DFT results

r²SCAN predicts that the D019 Ti3In (0001) surface (terminated by Ti3In over Ti3In) has a tensile surface stress averaged over directions of 1.4 N/m.

r²SCAN gives the NaNbS2 (10-10) surface (space group P63/mmc, no. 194) (terminated by a half layer of NaNb over S) a tensile surface stress averaged over directions of 0.5 N/m.

r²SCAN predicts that the (110) surface of SbP2O6 (space group Cmcm) (ending in O over P) has a tensile surface stress averaged over directions of -0.5 N/m.

r²SCAN predicts that the 1T-lithium vanadium disulfide (0001) surface (terminated by a half layer of Li over S) has a tensile surface stress averaged over directions of -0.3 N/m.

r²SCAN predicts that the Zr2Ga (100) surface (space group I4/mcm, no. 140) (terminated by a half layer of Ga over Zr) has a tensile surface stress averaged over directions of 2.2 N/m.

r²SCAN+rVV10 predicts that the Rb2PuO2Cl4 (001) surface (space group C2/m, no. 12) (terminated by Rb over O) has a tensile surface stress averaged over directions of 0.0 N/m.

r²SCAN+rVV10 predicts that the CuIn2AsTe2 (116) surface (space group I-4m2, no. 119) (terminated by Te over CuIn2As) has a tensile surface stress averaged over directions of 0.3 N/m.

r²SCAN+rVV10 gives the LiLaBi2 (001) surface (space group P4/nmm, no. 129) (terminated by a half layer of Bi over La) a tensile surface stress averaged over directions of 0.6 N/m.

r²SCAN gives the FeGaAl (011) surface (space group Pmmm, no. 47) (terminated by a half layer of Fe over GaAl) a tensile surface stress averaged over directions of -0.7 N/m.

r²SCAN gives the Ti5GeSb2 (100) surface (space group I4/mcm, no. 140) (terminated by Ti over Sb) a tensile surface stress averaged over directions of 1.4 N/m.

r²SCAN gives the (110) surface of Ti3AlC (space group Pm-3m) (ending in half a plane of Ti over TiAlC) a tensile surface stress averaged over directions of 1.6 N/m.

r²SCAN gives the YRhGe2 (100) surface (space group Immm, no. 71) (terminated by YRhGe2 over YRhGe2) a tensile surface stress averaged over directions of 2.0 N/m.